Q: What does GFN1-xTB (tight binding) give for InAl$_{2}$P$_{2}$As [I$\bar{4}$m2] ((001) plane strained biaxially by +3%)?
A: The total energy per atom referenced to zero strain is 8.416 meV/atom and the mean in-plane normal stress in the tension-positive convention is 1.901 GPa.

Q: What does DFT-LDA give for SnSi$_{5}$ [I$\bar{4}$m2] ((001) plane strained biaxially by +3%)?
A: The total energy per atom referenced to zero strain is 16.46 meV/atom and the mean in-plane normal stress in the tension-positive convention is 3.850 GPa.